Crystal & Space group & Method & Result \\
\hline
cubic CuHf$_{3}$ & Pm$\bar{3}$n & r²SCAN & nearest neighbours (Hf–Hf) 2.68 Å; nearest neighbours (Hf–Cu) 3.00 Å \\
Ba1 F5 In1 & P2$_{1}$2$_{1}$2$_{1}$ & r²SCAN & nearest neighbours (In–F) 2.09 Å; nearest neighbours (Ba–F) 2.64 Å \\
YSc2MgGa4 & R-3m & r²SCAN & nearest neighbours (Sc–Ga) 2.85 Å; nearest neighbours (Mg–Ga) 2.92 Å; nearest neighbours (Y–Ga) 2.96 Å \\
RbAuNpTe3 & Cmcm & r2SCAN+rVV10 & nearest neighbours (Au–Te) 2.74 Å; nearest neighbours (Np–Te) 3.05 Å; nearest neighbours (Rb–Te) 3.66 Å \\
Li2Pd3Al & P-3m1 & r²SCAN & nearest neighbours (Li–Pd) 2.57 Å; nearest neighbours (Pd–Al) 2.57 Å \\
monoclinic CoMgBiO$_{5}$ & P2$_{1}$/c & r2SCAN+U & nearest neighbours (Co–O) 1.85 Å; nearest neighbours (Mg–O) 1.98 Å; nearest neighbours (Bi–O) 2.06 Å \\
Ag1 Ba1 Ce2 S5 & I4/mcm & r²SCAN & nearest neighbours (Ag–S) 2.47 Å; nearest neighbours (Ce–S) 2.71 Å; nearest neighbours (Ba–S) 3.43 Å \\
BaSrZnF6 & P-31c & r²SCAN & nearest neighbours (Zn–F) 2.05 Å; nearest neighbours (Sr–F) 2.40 Å; nearest neighbours (Ba–F) 2.62 Å \\